We ran r²SCAN on indium incorporated on the gallium sublattice complexed with an oxygen monovacancy in beta-Ga2O3 (C2/m, #12) (charge 0, O position with CN 3 and d(O–Ga) = 1.84–1.94 Å, plus Ga position with CN 4 and d(Ga–O) = 1.84–1.87 Å) and found that its Q_Ga (Bader, single atom at r = 3.3 Å from the defect centre) is 1.99 e, its Q_O (Bader, single atom at r = 3.4 Å from the defect centre) is -1.29 e, its Q_O (Bader, single atom at r = 3.5 Å from the defect centre) is -1.31 e and its Q_O (Bader, single atom at r = 3.6 Å from the defect centre) is -1.29 e. We ran r²SCAN on Cr on Si's site in Si2N2O (Cmc21) (in its lowest form at each charge) (remark: the supercell may bias an open shell's anisotropy; not checked against measurements) and found that its minimum principal component of the elastic dipole tensor, charge state -2, Fermi level at the valence band maximum (positive for expansion) is 9.7 eV, its second-largest principal value of the elastic dipole tensor Pij at q = -2 with the Fermi level at the valence band edge (positive sign for expansion) is 12.2 eV and its largest eigenvalue of the defect force-dipole tensor at charge -2, with the Fermi level at the valence band edge (positive when the defect expands the lattice) is 20.9 eV. When interstitial H at the θ-CuAl2 (101)[010] symmetric tilt grain boundary (with 1.08 solute atoms per square nanometre) is calculated with r²SCAN (remark: a lower structure of the clean boundary exists), the d_min(H-Al) is 1.66 Å and the GB expansion along the plane normal, referenced to the clean GB is 0.03 Å. We ran harmonic transition-state theory on r2SCAN+rVV10//rev-vdW-DF2 on the Langmuir–Hinshelwood step H* + TiF4* → TiF3* + HF* over silicon-terminated C49-TiSi2(021) (a < c < b cell) (remark: the same calculation in rev-vdW-DF2 missed its lab check on barriers; the surface itself rearranges; only an estimate, as no saddle converged) and found that its log10(k_rev/s⁻¹) at 300 °C, per site at unit coverages is 2.8. When the reaction O-H* + Si(nPr)Cl3 → O-SiCl3* + C3H8 (first ligand exchange) on OH-terminated α-cristobalite SiO2(101), 4.9 single SiOH/nm² (lateral cell area of 1.63 nm²) is calculated with r2SCAN+rVV10 (remark: this method missed its lab check on barriers), the energy barrier measured from the adsorbed state is 1.93 eV, the apparent barrier referenced to separated reactants is 1.34 eV, the reverse barrier height with respect to the products in their adsorbed state is 2.93 eV and the ΔE‡_overall, largest rise from any state to a subsequent one, desorption step included is 1.93 eV. When an O atom (neighbours Ga at 1.82 Å (which has 4 O), Ga at 1.87 Å (3 O), Zn at 2.04 Å (5 O); 3.13 Å from the defect) at an O vacancy (charge 0; the missing O was bonded to 1 Ga and 2 Zn; nearest metals Ga at 1.6 Å, Zn at 1.7 Å, Zn at 1.8 Å, In at 3.0 Å and Ga at 3.4 Å) in amorphous In-Ga-Zn oxide (In:Ga:Zn = 5:1:3) is calculated with LAK with a full core hole on r2SCAN geometries (remark: such values missed their lab check; a learned potential made the glass), the chemical shift of the O K absorption edge onset vs. the same atom with the defect absent is -1.10 eV and the defect-induced shift of the same atom's O K-edge absorption centroid is 0.21 eV. When the aqueous conversion of [Hf(C4H3O6)(OH)2(H2O)]⁻ (distorted octahedral, singlet, ligand bound by 1 alcohol O and 2 carboxyl O, protonated at alcohol O) to [Hf(C4H4O6)(OH)3]⁻ (octahedral, singlet, ligand bound by 1 alcohol OH and 2 carboxyl O, protonated at alcohol O and coordinated alcohol O) (balanced by liquid water; ligand, in any protonation state: L-tartrate) is calculated with LC-ωPBE-D3(BJ)/SMD//B3LYP-D4 with no outer waters (remark: not checked against measurements), the standard Gibbs energy change at 25 °C is 4.8 kJ mol⁻¹. When B on Si's site in 4H-SiC (P63mc) (4H polytype, hexagonal (h) Si site, charge -1, no free-carrier scattering, 1e20 defects/cm³, averaged over directions) is calculated with PBEsol (partly with r2SCAN force constants) + T-matrix and Boltzmann transport (remark: the same calculation in r2SCAN missed its lab check on dopants that give free carriers; the defect's scattering is probably a little low), the kL (T = 300 K, boundary scattering length 20 nm) is 28.1 W m⁻¹ K⁻¹, the kL (T = 300 K, boundary scattering length 100 nm) is 75.1 W m⁻¹ K⁻¹ and the kL (T = 300 K, boundary scattering length 1000 nm) is 184 W m⁻¹ K⁻¹. When gaseous Al(CF3)⁺ (doublet, cation of: (trifluoromethyl)aluminium) is calculated with ωB97X-D3(BJ), the Al–C distance is 2.309 Å. When gaseous OsH2⁻ (quartet, anion of: osmium dihydride) is calculated with ωB97X-D3(BJ), the zero-point vibrational energy (ZPVE) is 0.225 eV. We ran r2SCAN+rVV10//rev-vdW-DF2 on the reaction Mo(N(CH3)2)4* → Mo(N(CH3)2)3* + N(CH3)2* on Si-terminated tetragonal MoSi2(112) precovered with 15.7 Si per nm² (1.65 nm² cell) (remark: the same calculation in rev-vdW-DF2 missed its lab check on clean surfaces' barriers; the surface itself rearranges; an adsorbed state may be short-lived; the layer rearranges into a lower form than its reference; the barrier may be too high, as the path starts above the reactants' lowest state; the search may have missed a lower arrangement of the layer; the layer is metastable) and found that its reverse activation energy relative to the separately adsorbed products is 2.07 eV. When the reaction Hf(NMe2)4 → Hf(NMe2)3* + NMe2* (dissociative adsorption) on bare amorphous HfO2 (1.19 nm² cell) is calculated with r2SCAN+rVV10 (remark: one patch of a glass that a learned potential made), the theoretical HOMO–LUMO gap of the thin slab before reaction (including surface states) is 4.25 eV and the theoretical thin-slab Eg including surface states in the adsorbed-product state is 2.83 eV. When a Ru atom (in C8H10O2Ru; bonded to 6 C, and to O and 2 Mo of the surface) of reacted tricarbonyl(2,3-dimethylbutadiene)ruthenium (split into C8H10O2Ru (on Mo and O) and CO (on Mo)) on Mo(110), with half a layer of O in threefold hollows (2×1) (coverage 0.89 per nm²) is calculated with PBEsol ΔSCF on r2SCAN+rVV10 geometries (remark: its lab check passed, but had no case like this; its calibration, in a metal, may not carry over; other products may be lower; less sure for a transition metal in a compound), the Ru 3d5/2 core-electron binding energy (CEBE) from EF on a scale anchored to one measured line is 280.55 eV. When an O atom (bonded to 2 In and 1 Ga; 3.93 Å from the defect) at an O vacancy holding two H (charge 0; as two H on metals; the missing O was bonded to 1 Ga and 2 Zn; nearest metals Zn at 1.5 Å, Zn at 2.7 Å, Zn at 2.8 Å, Zn at 3.5 Å and Ga at 3.5 Å) in InGaZnO4 with an amorphous structure is calculated with r²SCAN (remark: such values missed their lab check; a learned potential made the glass; the structure isn't a minimum in HSE06; includes a lasting rearrangement of the glass), the ¹⁷O QCC (C_Q) is 5.34 MHz and the quadrupole asymmetry parameter η is 0.27. When an O atom (neighbours Zn at 1.93 Å (which has 4 O), Zn at 1.97 Å (3 O), In at 2.18 Å (5 O), In at 2.34 Å (5 O); 2.77 Å from the defect) at an O vacancy (charge 0; the missing O was bonded to 2 In and 1 Zn; nearest metals Zn at 1.7 Å, In at 1.7 Å, In at 2.1 Å, In at 3.2 Å and In at 3.4 Å) in a-InZnO (In:Zn = 1:1) is calculated with LAK with a full core hole on r2SCAN geometries (remark: such values missed their lab check; a learned potential made the glass), the chemical shift of the O K absorption edge onset vs. the same atom with the defect absent is -0.19 eV and the defect-induced shift of the same atom's O K-edge absorption centroid is -0.06 eV. We ran GGA-PBEsol on S substituting for Al at the metastable form of the coincidence interface of Al3Sc(111) with N-terminated wurtzite AlN(000-1) (Γ = 1/1.16 atoms/nm², 4:13 interface supercell, twisted by 13.9°, AlN lattice strained 3.2% and 3.2%) (remark: not checked against measurements; an idealized interface, with no sites tried inside the AlN; the clean interface may be only metastable; the solute relaxes over 1 Å off that site) and found that its solute segregation energy to the energetically preferred site from a substitutional site in bulk Al3Sc (negative if bound) is -1.84 eV. We ran transition-state theory on HSE06-D3(BJ)//r2SCAN+rVV10 on the reaction SiH3CH3(g) → SiH2CH3* + H* (dissociative adsorption) at two bonded surface atoms (bare Ge and bare Ge) on otherwise H-terminated Ge(110) (lateral cell area of 1.36 nm²) (remark: r2SCAN+rVV10 missed its lab check on barriers) and found that its decadic logarithm of the rate per available site in 1/s, from the gas phase over the barrier, at 1 Torr and 300 °C is -0.7, its decadic logarithm of the rate per available site in 1/s, from the gas phase over the barrier, at 1 Torr and 400 °C is -0.3, its decadic logarithm of the rate per available site in 1/s, from the gas phase over the barrier, at 1 Torr and 500 °C is 0.0, its log10 of the rate coefficient in s⁻¹ for crossing the barrier out of the adsorbed state at 300 °C is 5.4, its log10 of the rate coefficient in s⁻¹ for crossing the barrier out of the adsorbed state at 400 °C is 6.4 and its log10 of the rate coefficient in s⁻¹ for crossing the barrier out of the adsorbed state at 500 °C is 7.1. We ran ωB97M-V//ωB97X-D3(BJ) on gaseous HfH(NMe2)2 (name: bis(dimethylamido)hydridohafnium) and found that its Hf 5d component of the MO emptied upon vertical ionization is 66 %, its Hf 6s component of the MO emptied upon vertical ionization is 28 %, its fraction of the vertically ionized orbital outside the occupied free-atom shells is 4 % and its root-mean-square radius of the orbital emptied on vertical ionisation is 1.7 Å. When cation-codoped polar orthorhombic HfO2 containing Al (3.12% of cation sites) and Ta (3.12% of cation sites) (σ = 0, Hf30AlTaO64 SQS (one configuration), lowest path found for P reversal of 32 f.u., no constraint on the path) is calculated with r²SCAN (remark: not checked against measurements), the polarization reversal barrier is 58.6 meV per formula unit. When the reaction HfCl4 → HfCl4 (which only trades Cl with the surface, and is left with no bond to it) on Si(100)-2×1:Cl, with a single Cl on every dimer atom (slab cell with a surface area of 1.18 nm²) is calculated with optB88-vdW//r2SCAN+rVV10 (remark: r2SCAN+rVV10 missed its lab check on barriers), the reaction barrier from the adsorbed state is 0.81 eV and the transition-state energy referenced to the reactants at infinite separation is 0.37 eV. When adsorbed CoO(CH2CHCH2) on Co(0001) is calculated with RPBE//rev-vdW-DF2 (remark: the same calculation in rev-vdW-DF2 missed its lab check), the reaction energy to form it from solid cobalt and gaseous CH4, H2O and H2 is 4.23 eV. We ran HSE06 (partly with r2SCAN force constants) + Boltzmann transport (3- and 4-phonon and isotope scattering) on sphalerite SeZn (at 300 K within the relaxation time approximation) and found that its upper cutoff frequency for 10% of the cumulative phonon thermal conductivity is 0.46 THz, its upper cutoff frequency for 50% of the cumulative phonon thermal conductivity is 1.5 THz and its upper cutoff frequency for 90% of the cumulative phonon thermal conductivity is 3.1 THz. When aluminum incorporated on the gallium sublattice in hexagonal GaN (neutral charge state) is calculated with HSE, the on-site IFC of Al (softest axis) is 20.2 eV/Å², the Al self-force constant in the principal direction of intermediate stiffness is 21.5 eV/Å² and the on-site IFC of Al (stiffest axis) is 21.5 eV/Å². We ran GGA-PBEsol on wurtzite AlN with Mg on 16.7% of the cation sites and Ta on 8.33% of the cation sites ((0001) film at 0% biaxial strain, one quasi-random Al36Mg8Ta4N48 cell) (remark: not checked against measurements) and found that its lattice constant a is 3.189 Å and its cell parameter c is 5.030 Å. When the gas-phase dissociative electron attachment e⁻ + SnH3(NMe2) → SnH3 + NMe2⁻ is calculated with B2GP-PLYP-D3(BJ)//ωB97X-D3(BJ) (remark: not checked against measurements), the Eth (thermochemical, 0 K) is 2.12 eV. We ran r²SCAN on gallium arsenide (GaAs) (F-43m, #216) (tensile axis [111], superimposed isotropic tension held at 2 GPa, remaining stresses relaxed, with the hydrostatically expanded crystal as the stress and strain reference) and found that its dilatation at 13.8% applied strain in tension is 11.5 %, its dilatation at 15% applied strain in tension is 12.7 % and its dilatation at 17.5% applied strain in tension is 15.3 %. We ran r2SCAN ΔSCF on r2SCAN+rVV10 geometries on a Cl atom (no bond to the surface; accepting 3 H bonds from O) of reacted SiMeCl3 (split into CH3Cl2Si (on O) and Cl (with no bond to the surface)) on a-Al2O3 with OH coverage of 7.2 nm⁻² (at a coverage of 0.90/nm²) (remark: not checked against measurements; one small patch, and a learned potential made the glass; the surface is metastable, as it has a lower form; other products may be lower) and found that its core-level Cl 2p3/2 binding-energy shift (relative to Cl bonded to Si in gaseous SiMeCl3) is -3.17 eV, its initial-state part of the Cl 2p3/2 shift (relative to Cl bonded to Si in gaseous SiMeCl3) is -2.01 eV and its final-state (screening) part of the Cl 2p3/2 shift (relative to Cl bonded to Si in gaseous SiMeCl3) is -1.16 eV. We ran optB88-vdW//rev-vdW-DF2 on the reaction Ru(MeCp)2(g) + 17 CH3CH2OH(g) → Ru(s) + 17 CH3CHO(g) + 12 CH4(g) (remark: this method missed its lab check, putting depositions too far uphill) and found that its ΔE_elec of reaction is 1.40 eV, its ΔG_rxn (200 °C, each gas at 1 bar) is -8.80 eV, its ΔG_rxn (300 °C, each gas at 1 bar) is -10.51 eV and its ΔG_rxn (400 °C, each gas at 1 bar) is -12.21 eV. When interstitial Cu in Cu3Al (Pmmn) (with the a axis shorter than b) is calculated with PBEsol + transition-state theory with r2SCAN vibrations (remark: the same calculation in r2SCAN missed its lab check on diffusion in compounds), the base-10 logarithm of the c-axis defect diffusivity in cm²/s at 300 °C is -3.4. When the initial uptake of tricarbonyl(1,3-cyclohexadiene)ruthenium after the inhibitor aniline (100 Pa; a layer with a one-molecule gap in each cell wherever it stays) on pair of bare Ru(0001) and, as its reference, amorphous SiO2 with 4.1 OH/nm² (precursor supplied at 10 Pa) is calculated with transition-state theory on r2SCAN+rVV10 (no better than guessing on published processes) (remark: this method missed its lab check on sticking probabilities; first steps on ideal surfaces, not a film's selectivity; one patch of a glass that a learned potential made; the limits are for a further step that takes 1 s or no time; the slab has a lower form; this approach missed its lab check on selectivity; uptake on Ru(0001) may be too high; uptake on SiO2 may be too low), the lower limit of the common logarithm of the Ru(0001)-to-SiO2 uptake-rate ratio at 150 °C is 4.6, the lower limit of the common logarithm of the Ru(0001)-to-SiO2 uptake-rate ratio at 250 °C is 4.8, the lower limit of the common logarithm of the Ru(0001)-to-SiO2 uptake-rate ratio at 350 °C is 4.9, the orders of magnitude by which uptake on Ru(0001) is faster than on SiO2 at 150 °C, upper limit is 12.4, the orders of magnitude by which uptake on Ru(0001) is faster than on SiO2 at 250 °C, upper limit is 13.5 and the orders of magnitude by which uptake on Ru(0001) is faster than on SiO2 at 350 °C, upper limit is 12.0. We ran rev-vdW-DF2 on the surface reaction Al(CH3)2* + TiCl4* → Al(CH3)2Cl* + TiCl3* on the Al-terminated γ-TiAl(110) surface (remark: this method puts whole depositions too far uphill) and found that its reaction energy for separately adsorbed reactants and products is 0.09 eV. We ran HISS + transition-state theory with a kT/h prefactor on an O vacancy near the interface of amorphous Al2O3 on amorphous InGaZnO4 (1.5 Å into the amorphous InGaZnO4 from interface 1, total charge +1, reaction: H in the O vacancy → the vacancy + H on a nearby anion) (remark: one path at one site in one model; not checked against measurements) and found that its base-10 logarithm of the zero-point-corrected forward rate in s⁻¹ at 125 °C is -6.2, its base-10 logarithm of the zero-point-corrected forward rate in s⁻¹ at 400 °C is 1.8, its log10 k_−1 (k_−1 in s⁻¹, reverse step, ZPE-corrected) at 125 °C is -0.4 and its log10 k_−1 (k_−1 in s⁻¹, reverse step, ZPE-corrected) at 400 °C is 5.3.